Calculations on an In atom (bonded to 6 O; 3.56 Å from the defect) at an O vacancy (charge +2; the missing O was bonded to 3 In; nearest metals In at 2.3 Å, In at 2.4 Å, In at 3.0 Å, Ga at 3.5 Å and In at 3.6 Å) in InGaZnO4 (amorphous, low density, 5.53 g/cm³) with HSE06 on r2SCAN geometries (remark: such values missed their lab check, which had only other elements; a learned potential made the glass; includes a lasting rearrangement of the glass) yield a ¹¹⁵In NQCC (C_Q) of -208 MHz.